Simulation summary

With LAK + Boltzmann transport with a constant mean free path, we obtain for cubic AgAuCd2 [Fm-3m] (r2SCAN lattice parameters and atomic positions) (remark: not checked against measurements; the lattice has imaginary phonons at 295 K in one or more functionals) a transverse orbital magnetoresistance Δρ/ρ at Bλ = 100 T nm (averaged over three axes) of 0.55 %, a transverse orbital magnetoresistance Δρ/ρ at Bλ = 1000 T nm (averaged over three axes) of 21 %, a longitudinal Lorentz-force magnetoresistance Δρ/ρ_0 (three-axis mean, B × mean free path = 100 T nm) of 0.32 % and a longitudinal Lorentz-force magnetoresistance Δρ/ρ_0 (three-axis mean, B × mean free path = 1000 T nm) of 12 %. With RPBE//r²SCAN+rVV10, we obtain for the reaction F* + H* → HF(g) (recombinative desorption) at the two atoms of one dimer (Si-F and Si-H) on otherwise H-passivated Si(001)-(2 × 1) surface (2.36 nm² surface cell) (remark: r2SCAN+rVV10 missed its lab check on barriers; the saddle may be that of another motion) an E_a of 2.59 eV, a backward activation energy from the adsorbed product complex of -0.01 eV and an overall ΔE‡ including the desorption step (greatest rise from any state to any that follows it) of 2.72 eV. With scalar-relativistic Hartree-Fock, we obtain for a pair of neutral Kr and Zr atoms in vacuum (lowest electronic state found, relative to the separated-atom limit) (remark: not checked against measurements) a pair interaction energy at an interatomic distance of 0.3 Å of 9100.2 eV, a pair interaction energy at an interatomic distance of 0.35 Å of 6083.8 eV, a pair interaction energy at an interatomic distance of 0.4 Å of 4240.8 eV, a pair interaction energy at an interatomic distance of 0.45 Å of 3092.3 eV, a pair interaction energy at an interatomic distance of 0.5 Å of 2255.2 eV and a pair interaction energy at an interatomic distance of 0.6 Å of 1211.3 eV. Calculations on a freestanding 1.42 nm (111) film of cubic Al3Sc [Pm-3m] (6 ML thick) with PBEsol on rescaled r²SCAN geometries (remark: not checked against measurements) yield an energy per atom relative to the bulk crystal at 0 K of 0.210 eV per atom and an excess energy normalized by the nominal surface area at 0 K of 1.41 J/m². Calculations on the reaction La-O + H2O → La-OH + H-O of one molecule with one La-O bond in LaAlO3 (amorphous) (at one 2.5 Å bond picked for a low transition state, with the attacked La bonded to 6 O, and the leaving O to 1 Al and 3 La at angles of 91°, 111° and 141° to the bond, in the product) with r²SCAN+rVV10 (remark: a learned potential made the glass; other bonds change too; the attacked bond doesn't fully break) yield a distance between the attacked La and the leaving O of 2.53 Å, a separation between the La under attack and the incoming molecule's O of 2.48 Å, an O(molecule)–H(transferred) distance of 2.06 Å and an O(leaving)–H(transferred) distance of 0.98 Å. Calculations on the reaction O-H* + SiH3Me → O-SiH2Me* + H2 (SiH3Me = methylsilane) on amorphous HfO2 with 6.7 OH per nm² (1.19 nm² cell) with r²SCAN+rVV10 (remark: this method missed its lab check on barriers; one patch of a glass that a learned potential made; other bonds change too) yield an activation barrier relative to the adsorbed state of 0.72 eV and a transition-state energy referenced to the reactants at infinite separation of 0.13 eV. Calculations on interstitial O atom in the vicinity of the a-HfO2/a-In3GaZn2O8 interface (at a depth of 5.9 Å in amorphous HfO2 from interface 1, bonded to 2 Hf + 1 O for q = +2 and to 3 Hf for q = -2) with TASK (remark: one site in one model; the glass itself may hold the carrier; includes a wider rearrangement of the stack; the defect moves or rebonds away from this site; not converged with the cell's size; the same calculation in HSE06 missed its lab check) yield an E(0/-2) − E_V, with E_V of amorphous In3GaZn2O8 of 0.33 eV. Calculations on one manganese atom on free-standing monolayer 1H-MoTe2 with one molybdenum vacancy (at its adsorption site) with r²SCAN+rVV10 yield an electrons lost by Mn according to Bader charge analysis of 0.75 e, a Hirshfeld spin moment of Mn of 4.81 μ_B, a total spin moment of the cell of 9 μ_B and a shortest manganese–tellurium distance of 2.60 Å.